MoTlO4 (molybdenum thallium oxide) (space group Cmmm) / PBEsol / electronic density of states near the Fermi level (within about 0.2 eV): 0.230 states/eV per atom / spin polarization around the Fermi energy: 30.63 % / G_Hill: 50.57 GPa / E_Hill: 134.8 GPa / maximum spin magnetic moment on a single atom: 0.675 μB / VRH Poisson's ratio: 0.333
Zr4N3 (zirconium nitride) (space group Cmmm), ε_biax = +2.4% in the (001) plane / BLYP / electronic density of states near the Fermi level (within about 0.2 eV): 0.471 states/eV per atom
LiLuPtGe (lithium lutetium platinum germanide) (space group F-43m) / MS1 / enthalpy of formation: -0.91 eV atom⁻¹
Zr3IrCoNiAl3 (space group P-62c) / SevenNet-0 (machine-learned potential) / volume: 16.6 A^3/atom
Zr2SnSSe5 (space group Cm), ε_biax = +0.8% in the (001) plane / r²SCAN+D3(BJ) / computed band-gap energy: 0.15 eV
ScBi2Sb (scandium bismuth antimonide) (space group Cmc2_1) / MACE-MPA-0 (machine-learned potential) (remark: doubtful: it relaxed to a cell whose proportions differ from the given one's by over 8%) / enthalpy of formation: -0.30 eV atom⁻¹
Sr4GeS5 (space group I4/m) / r2SCAN / volume: 26.3 A^3/atom
Ca-Au-Cd compound Ca2Au2Cd3 (space group C2/m), at the lattice parameters of Ca2Au2Ag3 / PBEsol / computed band-gap energy: 0.00 eV
Sc-Ni-Ga compound Sc2Ni9Ga (space group P4/mmm), ε_biax = +2.4% in the (001) plane / HSEsol / electronic density of states near the Fermi level (within about 0.4 eV): 0.246 states/eV per atom / spin polarization around the Fermi energy: -37.19 % / maximum spin magnetic moment on a single atom: 0.691 μB
Ta-Mn-In compound TaMn2In (space group P4/mmm), without spin polarization / PBEsol / volume: 14.5 A^3/atom
Co5Te8 (space group C2/m) / PET-OMat-S (machine-learned potential) / enthalpy of formation: -0.18 eV atom⁻¹
SrI2 (strontium iodide) (space group R-3m) / HSE06+D3 / stiffness matrix element C33: 8.86 GPa / stiffness matrix element C44: 2.55 GPa / VRH Poisson's ratio: 0.276